Formula & Symmetry & Theory & Remark & Formation enthalpy [eV/atom] \\
\hline
ordered B$_{3}$Al$_{0.5}$In$_{0.5}$Sb$_{3}$As & No. 42 & optPBE-vdW & - & 0.32 \\
Pd$_{13}$Te$_{3}$ & No. 227 & optB88-vdW & doubtful: it includes the strain energy of another functional's geometry & -0.17 \\
Ru3Rh4Co7 & P3m1 & MACE-MPA-0 (machine-learned potential) & - & 0.09 \\
IrN$_{2}$ & No. 14 & MACE-MPA-0 (machine-learned potential) & doubtful & 0.39 \\
Fe$_{2}$PtNi & No. 166 & HSE06 & doubtful: it includes the strain energy of another functional's geometry & -0.12 \\
Ge$_{7}$C & No. 215 & LDA & - & 0.31 \\
ordered CdSiAs$_{1.5}$P$_{0.5}$ & No. 5 & PET-OMAD-S (machine-learned potential) & - & -0.12 \\
Zr3Mn2Au & P4/mmm & SevenNet-l3i5 (machine-learned potential) & - & -0.23 \\